First-principles data

Compound & Space group & Case & Theory & Remark & Result \\
\hline
MnRhPt$_6$ & I4/mmm, No. 139 & neutral Pt vacancy defect (site 1 of 2), 32-atom supercell & PBEsol & - & mean outward relaxation of the nearest neighbours around the defect -0.054 Å; maximum displacement of a host atom from its unrelaxed position 0.067 Å \\
ordered Sr$_{0.5}$Ca$_{0.5}$Te$_2$(100) slab & P4/nbm, No. 125 & slab thickness = 3.4 Å & N12 & - & ionization energy 4.3 eV \\
Li$_2$PbMnCl$_6$ & R-3, No. 148 & - & PBEsol+U & - & max. atomic spin moment m$_s$ 4.459 μB \\
CoNi$_3$Cu$_2$ & Pmn2$_1$, No. 31 & - & r2SCAN & - & density of states within about 0.4 eV of the Fermi energy 0.893 states/eV per atom; spin polarization near the Fermi level -63.46 %; arithmetic mean of the Voigt and Reuss shear moduli 73.91 GPa; VRH-averaged elastic modulus E 196.8 GPa; max. atomic spin moment m$_s$ 2.051 μB; isotropic Poisson ratio (VRH) 0.331 \\
Sc$_6$Se$_5$ & C2/m, No. 12 & - & r2SCAN+rVV10 & doubtful: it includes the strain energy of another functional's geometry & E$_{form}$ -1.6 eV atom⁻¹ \\
Pb$_4$SnSe$_2$Te$_3$ & Fmm2, No. 42 & Bi atom occupying a Pb lattice site (site 3 of 4), 1 in every 12 substituted & PBEsol & - & calculated HOMO-LUMO energy gap ΔE$_{HL}$ 0.000 eV \\
Ba$_2$IrCuO$_6$ & Fm-3m, No. 225 & Ni atom occupying a Cu lattice site, 1 in every 4 substituted & PBEsol & doubtful & substitution energy E$_{sub}$ -0.6 eV \\
NaBa3RuO6 & R-3c & Fe substituting for Ru, 1 in 4 & DD-r2SCANH & not the ground state & calculated width of the largest electronic gap close to E$_F$ 2.991 eV; calculated HOMO-LUMO energy gap ΔE$_{HL}$ 2.991 eV; M$_{tot}$ per cell 12 μB; max. atomic spin moment m$_s$ 2.991 μB \\
SrZn$_3$(100) slab & C2/m, No. 12 & slab thickness = 10.6 Å & r2SCAN & - & surface energy per unit area 0.7 J/m2 \\
graphite (C) & P6$_3$/mmc, No. 194 & - & AK13 & doubtful & extinction coefficient at 193 nm 0.573 \\
Sc$_3$SiSe & - & (100)-oriented film, with a thickness of about 15 Å, orientation given in the ordered crystal's own axes & PBEsol & - & lattice parameter along the a axis 3.739 Å; b 7.592 Å; mean distance to the closest neighbouring atom 2.642 Å; distance between the outermost atomic planes 13.10 Å \\
KCr5Se8 & C2/m & neutral Cr vacancy (site 3 of 3), 28-atom cell & M06-SX & doubtful: a reported test of magnetic order or of stability may not show what is said of it & max. atomic spin moment m$_s$ 3.365 μB \\
MgHf$_{12}$In$_3$ & P4/mmm, No. 123 & Zr atom occupying a Hf lattice site (site 4 of 5), doped with 8.33% zirconium & rev-vdW-DF2 & - & density of states within about 0.4 eV of the Fermi energy 0.869 states/eV per atom \\
GaGeSe & R-3m & neutral Ga vacancy, 24-atom cell, from the pure elements & PBEsol+D3(BJ) & - & energy of formation 2.4 eV \\
CoPd5 & R32 & Mn substituting for Co, 1 in 4 & HSE06 & doubtful: it includes the strain energy of another functional's geometry & substitution energy E$_{sub}$ -0.9 eV \\
UMn$_4$P$_2$ & P4$_2$/mnm, No. 136 & - & MACE-MPA-0 (machine-learned potential) & - & elastic modulus C$_{11}$ 137.4 GPa; elastic modulus C$_{12}$ 220.2 GPa; elastic modulus C$_{13}$ 133.4 GPa; elastic modulus C$_{33}$ 292.0 GPa; elastic modulus C$_{44}$ 89.65 GPa \\